PET-OMAD-S (machine-learned potential) run on rubidium bismuth sulfide RbBiS2 [R-3m, #166] finished: enthalpy of formation = -0.82 eV/atom